DFT results

Task: estimate the HSE06 result for a Ge atom (bonded to 4 Si at 2.36 to 2.42 Å; 1.7 Å into the Si0.75Ge0.25 from the Si0.75Ge0.25/SiO2 interface at the channel's lower face) in a stack of HfO2/SiO2 on Si0.75Ge0.25(001) strained to Si (remark: one small model of the interface; the alloy is an ordered stand-in).
Answer: Ge IAO charge (ground state) -0.21 e